Zn2SnO4 (P4122), interstitial F by DD-RSH-CAM => distance from the F atom to its nearest neighbour, Zn (charge -1) 1.89 Å